First-principles data

r2SCAN ΔSCF gives an O atom (neighbours Ga at 1.86 Å (which has 5 O), Ga at 1.92 Å (5 O), In at 2.24 Å (5 O)) in amorphous In-Ga oxide (In:Ga = 3:1) (defect-free, quenched sample 6) (remark: not checked against measurements; a learned potential made the glass) an O 1s chemical shift in binding energy, referenced to the average of all O sites in the defect-free film of 0.05 eV. HSE06 ΔSCF on r2SCAN geometries predicts that an O atom (neighbours Ga at 1.90 Å (which has 4 O), Ga at 1.99 Å (5 O), In at 2.14 Å (6 O), In at 2.60 Å (5 O); 2.51 Å from the defect) at an O vacancy (charge 0; the missing O was bonded to 1 In and 2 Ga; nearest metals Ga at 1.3 Å, In at 1.9 Å, Ga at 2.0 Å, Zn at 3.3 Å and Ga at 3.4 Å) in amorphous In-Ga-Zn oxide (In:Ga:Zn = 1:4:1) (remark: not checked against measurements; a learned potential made the glass) has an O 1s chemical shift in binding energy, referenced to the average of all O sites in the defect-free film of -0.04 eV. r2SCAN ΔSCF on HSE06 geometries predicts that an O atom (bonded to 1 Ga at 1.85 Å and 2 In at 2.12 to 2.20 Å; 4.6 Å from the defect's centre; 4.6 Å into the amorphous InGaZnO4 from the interface) at an O vacancy (charge 0; 0.9 Å into the amorphous InGaZnO4 from the interface) in a stack of a-HfO2/a-InGaZnO4 stack (remark: atoms' shifts narrowly missed their lab check; one small model of the interface) has a XPS binding-energy shift of O 1s from the same atom's defect-free value of 0.12 eV. LAK ΔSCF on r2SCAN geometries gives an O atom (of a hydroxyl; neighbours Ga at 1.87 Å (which has 4 O), Zn at 2.16 Å (5 O); H at 0.971 Å; 0.97 Å from the defect) at interstitial H (charge -1; as a hydroxyl; nearest metals Ga at 2.3 Å, Zn at 2.6 Å, Zn at 2.7 Å, Ga at 2.7 Å and Ga at 3.4 Å) in amorphous Ga-Zn oxide (Ga:Zn = 1:5) (remark: a learned potential made the glass; metals trap two of the electrons, and in HSE06 such forms are almost never as stable as charge +1; without the cell's charged background, about 0.2 eV higher per unit of positive charge) an O 1s chemical shift in binding energy, referenced to the average of all O sites in the defect-free film of 1.16 eV. r2SCAN ΔSCF gives the O atom (of those within 4 Å) whose 1s level changes most at an O vacancy holding one H (charge +1) in amorphous In-Ga-Zn oxide (In:Ga:Zn = 3:2:1) (remark: not checked against measurements; a learned potential made the glass; without the cell's charged background, about 0.2 eV higher per unit of positive charge; some sites include a lasting rearrangement of the glass) a chemical shift of the O 1s binding energy with respect to its average in the defect-free film, averaged over the 3 O atoms bound to 1 In and 2 Ga of -0.26 eV and an average O 1s binding energy shift of the 3 O atoms coordinated by 1 In, 2 Ga and 1 Zn, with respect to the O average in the defect-free film of 0.94 eV. HSE06 ΔSCF gives an O atom (bonded to 1 P at 1.63 Å and 1 Si at 1.64 Å with an angle of 135°; bonded to the added P; 5.6 Å into the amorphous SiO2 from the other interface) at a Si dangling bond (backed by three O) with P in place of the Si (charge 0; 5.9 Å into the amorphous SiO2 from the interface) in a stack of nitrided Si(001)/SiO2 stack (remark: atoms' shifts narrowly missed their lab check; one small model of the interface) a XPS binding-energy shift of O 1s from the same atom's defect-free value of -0.01 eV. r2SCAN ΔSCF on r2SCAN+rVV10 geometries gives an O atom (bonded to C, and to Ti of the surface) of intact adsorbed acetone on clean anatase TiO2(101) surface (adsorption density 0.86 nm⁻²) (remark: not checked against measurements) a core-level O 1s binding-energy shift (relative to O bonded to C in gaseous acetone) of 0.49 eV, an initial-state part of the O 1s shift (relative to O bonded to C in gaseous acetone) of 2.11 eV and a final-state (screening) part of the O 1s shift (relative to O bonded to C in gaseous acetone) of -1.62 eV. r2SCAN ΔSCF on r2SCAN+rVV10 geometries predicts that an O atom (in C5H7O2; bonded to C, and to 2 La of the surface) of reacted acetylacetone (enol) (split into C5H7O2 (on La) and H (on O)) on hydroxylated h-La2O3(0001) with 10.0 OH nm⁻² (adsorption density 0.83 nm⁻²) (remark: not checked against measurements; one of several forms of this termination; the surface is metastable, as it has a lower form; other products may be lower; a little less sure, as it converged slowly) has a core-level shift (CLS) of O 1s with respect to O bound to C in the free acetylacetone molecule of -1.88 eV and a screening contribution to the O 1s CLS vs. O bonded to C in gas-phase acacH of -1.39 eV. PBEsol ΔSCF on HSE06 geometries predicts that an O atom (bonded to 1 H at 0.97 Å, 1 Zn at 1.94 Å and 1 In at 2.15 Å; bonded to the added H; 1.8 Å into the amorphous InGaZnO4 from the interface) at Cu on Ga's site with added H (charge -1; 3.7 Å into the amorphous InGaZnO4 from the interface) in a stack of a-SiO2-coated a-InGaZnO4 (model structure 2) (remark: atoms' shifts narrowly missed their lab check; one small model of the interface; includes a wider rearrangement of the stack; a lower structure may be missing) has a ΔEB(O 1s) referenced to the average line position inside the a-InGaZnO4 layer without the defect of 1.21 eV, an initial-state (IS) core-level shift ΔEIS of O 1s, with the mean binding energy inside the defect-free amorphous InGaZnO4 taken as zero of 0.58 eV and a screening contribution to the O 1s binding-energy shift with respect to the average inside the a-InGaZnO4 without the defect of 0.63 eV. PBEsol ΔSCF on r2SCAN+rVV10 geometries gives an O atom (bonded to H and C; accepting an H bond from O, donating 2 H bonds to O) of intact adsorbed acetylacetone (enol) on (-111)-oriented monoclinic HfO2 with a hydroxylated surface holding 2.3 terminal OH, 2.3 bridged OH and 2.3 H2O per square nanometre (adsorption density 0.76 nm⁻²) (remark: not checked against measurements; at best metastable, as a reacted form is lower) a ΔEB O 1s vs. gas-phase Hacac O bonded to H and C of 0.38 eV. HSE06 ΔSCF on r2SCAN geometries predicts that an O atom (of a hydroxyl; neighbours Ga at 1.90 Å (which has 5 O), Ga at 2.04 Å (6 O); H at 1.000 Å; 1.0 Å from the defect) at interstitial H (charge -1; as a hydroxyl; nearest metals Ga at 2.4 Å, Ga at 2.4 Å, Ga at 2.6 Å, Ga at 2.6 Å and Ga at 2.6 Å) in amorphous Ga2O3 (remark: a learned potential made the glass; metals trap two of the electrons; includes a lasting rearrangement of the glass; without the cell's charged background, about 0.2 eV higher per unit of positive charge) has an O 1s chemical shift in binding energy, referenced to the average of all O sites in the defect-free film of 0.25 eV. PBEsol ΔSCF on r2SCAN+rVV10 geometries predicts that an O atom (in C2H3O2; bonded to C, and to Si of the surface; one of 2 alike) of reacted acetic acid (split into C2H3O2 (on Si) and H (on N)) on bare β-Si3N4(10-10) (coverage 0.76 per nm²) (remark: not checked against measurements; other products may be lower; less sure, as electrons probably drifted into a level that the hole pulls down) has an O 1s binding energy minus that of O bonded to C in gaseous AcOH of 2.00 eV.